Calculated properties

Calculations on an As atom occupying a N lattice site in AlN (net charge +2, S = 1 spin state, roughly Cs-symmetric) with DFT-HSE06 yield a net spin magnetization summed over all Al sites of 0.26 electrons, a net spin magnetization summed over all As sites of 0.97 electrons and a net spin magnetization summed over all N sites of 0.77 electrons.
With DD-PBE0 on HSE06 geometries, we obtain for a missing O atom in θ-Al2O3 (defect charge +1, S = 1/2, O position (3 × Al, d_avg = 1.83 Å), ~Cs point symmetry) (remark: this charge is never the stable one) a net spin magnetization summed over all Al sites of 0.69 electrons and a net spin magnetization summed over all O sites of 0.31 electrons.
With DD-PBE0 on HSE06 geometries, we obtain for Al on Si's site next to F on O's site in alpha-quartz SiO2 (space group P3221) (charge +1, spin 1/2, about C1 symmetry) (remark: HSE06, which gave the structure, may spread the hole too far) a net spin magnetization summed over all Al sites of -0.02 electrons, a net spin magnetization summed over all F sites of 0.00 electrons, a net spin magnetization summed over all O sites of 1.04 electrons and a net spin magnetization summed over all Si sites of -0.01 electrons.